{"compound": "gallium aluminum antimonide (GaAlSb2)", "space_group": "R3m", "method": "AMSET without the carriers' screening of phonons (r2SCAN's bands fitted to HSE06's, with spin-orbit coupling)", "Seebeck coefficient calculated with AMSET at 600 K and an electron concentration of 10¹⁹ cm⁻³ [uV/K]": -289, "polar optical phonon scattering rate of electrons in the pure crystal at 600 K [per ps]": 11.2, "Fröhlich scattering fraction for electrons in the impurity-free crystal at 600 K [%]": 71}
{"compound": "LiIr2SnGe2", "space_group": "P63/mmc", "method": "DFT-PBEsol", "V/N [Å³ per atom]": 15.6}
{"compound": "Li3Mg2Cu3Ge2Si", "space_group": "Imm2", "method": "r2SCAN+rVV10", "magnetic moment per atom [μB per atom]": 0.00}
{"compound": "Rb-Sr-Bi compound RbSrBi", "space_group": "Pnma", "method": "r2SCAN, Reuss's bound at 300 K", "BR (300 K, r2SCAN) [GPa]": 17.7}
{"compound": "titanium palladium antimonide (Ti7Pd9Sb9)", "space_group": "C2", "method": "r2SCAN, from the Fermi surface", "average plasma frequency [eV]": 0.98}
{"compound": "strontium lanthanum oxide (Sr3LaO4)", "space_group": "Pm-3m", "method": "DFT-r2SCAN", "plasma energy (minimum over polarisation directions) [eV]": 3.71, "second-largest principal plasma energy ħω_p as a fraction of the largest": 1, "flat-surface solar absorptance [%]": 55, "luminous transmittance in daylight (200 nm film) [%]": 11, "quasi-static Q_LSPR (−ε1/ε2) at 555 nm": 0.00, "reflectance at 555 nm [%]": 6}
{"compound": "monoclinic hafnia", "space_group": "P21/c", "observed": "formation enthalpy = -1144.7 kJ/mol (monoclinic, 298 K)", "method": "DFT-r2SCAN", "formation energy [eV/atom]": -3.80}
{"compound": "platinum tin selenide (PtSnSe)", "space_group": "P213", "system": "gap: HSE06, wavelength: 589, thickness: 500", "method": "r2SCAN+rVV10 with independent particles and HSE06's gap, at long wavelengths", "zero-frequency IPA refractive index n(0)": 4.47, "long-wavelength birefringence in the independent-particle approximation": 0.000}